ordered GaAs0.2Sb0.8 (space group I-4, #82), (100) facet, 14.3 Å film
functional: DFT-PBEsol
mean distance to the nearest neighbour: 2.592 Å
distance between the film's outermost nuclei: 13.30 Å
shortest distance between two atoms: 2.466 Å